## oxygen vacancy (V_O) close to the interface between amorphous ZrO2 and amorphous Al2O3, distance to interface 2 = 0.3 Å, in a-Al2O3, nearest neighbors 1 × Al, 2 × Zr
HSE06 results
remark: one site in one model; shallow levels aren't counted; the defect moves or rebonds away from this site; a lower structure may be missing
preferred charge state for a Fermi level at the valence band top of amorphous ZrO2: 2 e
equilibrium defect charge in the n-type limit, EF = EC of amorphous ZrO2: 0.00 e